Computed values

## ordered Hf0.5Zr0.5Si2 (space group Amm2)
r2SCAN results
calculated bandgap energy: 0.00 eV

## Li3SbSe4 (space group P-43m)
HSE06 results
calculated bandgap energy: 1.34 eV

## LuAcS3 (space group Pnma)
HSE06 results
calculated bandgap energy: 1.50 eV

## BaCaAuCl2F3 (space group Cmme)
HSE06 results
calculated bandgap energy: 3.11 eV

## CsPaO3 (space group Fd-3m)
r2SCAN results
calculated bandgap energy: 3.32 eV

## NaIn4Br5 (space group Cmcm)
HSE06 results
calculated bandgap energy: 1.43 eV

## Sr2MnNiSi2 (space group P4/nmm)
r2SCAN results
calculated bandgap energy: 0.00 eV

## MgAgPb (space group F-43m)
r2SCAN results
calculated bandgap energy: 0.00 eV

## Na2MgSi (space group P4/nmm)
r2SCAN results
calculated bandgap energy: 0.51 eV

## Li2US3 (space group C2/m)
HSE06 results
calculated bandgap energy: 2.25 eV

## 2H-CuAlO2
HSE06 results
calculated bandgap energy: 3.50 eV

## Cs2NiTe2 (space group Immm)
DD-r²SCANH with spin-orbit coupling results
calculated bandgap energy: 1.79 eV